First-principles data

Crystal; System; Theory; Remark; Arrhenius activation energy of desorption of the gaseous product (250 °C) [eV]; Log10 of the prefactor of desorption of the gaseous product in s⁻¹ (250 °C); Log10 of the rate constant of desorption of the gaseous product in s⁻¹ (250 °C)
bare TiN(100); "reaction Mo(cht)(CO)3 → Mo(cht)(CO)2* + CO* (and then CO leaves to the gas; Mo(cht)(CO)3 = tricarbonyl(cycloheptatriene)molybdenum) at a full inhibitor layer of ethanol (bound by EtOH → C2H5O* + ½ H2; 6.7 per nm²), less one molecule per cell,, 1.78 nm² cell, gas at 10 Pa"; transition-state theory on r²SCAN+rVV10; "not checked against measurements; with estimated vibrations"; 0.74; 15.8; 8.7